Computed values

AlNaS4Sn [I-4] by DFT-r2SCAN → calculated least direct gap 2.98 eV, calculated band gap with spin-orbit coupling 2.98 eV
HfN2Zn [P3m1] by DFT-r2SCAN → density 9.37 g/cm³, energy above competing phases -68 meV/atom, cohesive energy 5.53 eV/atom
Bi2Pd3Se2 [C2/m] by r2SCAN+rVV10 → highest plasma frequency 3.95 eV, ratio of the highest to the middle plasma frequency 1.1
NNbO3Sr2 [Cc] by DFT-HSE06 → calculated least direct gap 3.03 eV
Li2Si7O15 [Aem2] by r2SCAN, of the electrons alone, at long wavelengths → birefringence 0.015, refractive index 1.501
Br3NbS [P63/m] by DFT-HSE06 → calculated band gap 1.78 eV
SiSn3Zr5 [P63/mcm] by DFT-r2SCAN → density 7.28 g/cm³, energy above competing phases -49 meV/atom, cohesive energy 5.54 eV/atom, states at Fermi level 0.52 per eV per atom
CaNiF6 [R-3], temperature: 300 by Boltzmann equation in PET-MAD (on a structure that the potential relaxed and DFT didn't) → mean lattice thermal conductivity at 300 K by the Boltzmann equation in a learned potential 2.00 W/(m K), lattice thermal conductivity in its best direction at 300 K by the Boltzmann equation in a learned potential 2.50 W/(m K), lattice thermal conductivity in its worst direction at 300 K by the Boltzmann equation in a learned potential 1.70 W/(m K), ratio of the best direction's lattice thermal conductivity to the worst's at 300 K by the Boltzmann equation in a learned potential 1.44, mean lattice thermal conductivity with one isotope of each element at 300 K by the Boltzmann equation in a learned potential 2.00 W/(m K), mean width of the phonons, as a share of their frequency, at 300 K by the Boltzmann equation in a learned potential 5.6 %
GeOsS [P21/c] by DFT-r2SCAN → net magnetic moment 0.00 μB/atom
Al2Li3 [R-3m] by DFT-PBEsol → ratio of the highest to the lowest resistivity by direction 1.29, phonon-limited resistivity at 300 K along the best direction 9.09 μΩ cm, resistivity at 300 K of a square wire 8 nm wide 26.4 μΩ cm, Drude lifetime of the electrons at 300 K 17.6 fs, plasma energy in PBEsol 5.33 eV, phonon-limited resistivity at 77 K by Ziman's formula 0.96 μΩ cm
L12 LuAl3 [Pm-3m] by r2SCAN+rVV10 → volume 17.9 Å³/atom
CrOsAs4 [P2/m] by DFT-r2SCAN → formation energy -0.25 eV/atom
Be2Pd2Sr [I4/mmm], wavelength: 633, thickness: 10 by DFT-PBEsol → mean absorption of a small sphere in water from 400 to 700 nm 28.4 μm² per μm³, mean absorption of a small sphere in water from 700 to 1350 nm 4.6 μm² per μm³, mean ε2 of the transitions between bands from 800 to 2500 nm 42.3
Sn2Y [I41/amd] by DFT-PBEsol → density 7.14 g/cm³, states at Fermi level 0.41 per eV per atom
BiMgPt [F-43m] by DFT-PBEsol → phonon-limited resistivity at 300 K 11.5 μΩ cm
BaLiP [P63/mmc] by r2SCAN+rVV10 → density 3.82 g/cm³, energy above competing phases -41 meV/atom, cohesive energy 3.58 eV/atom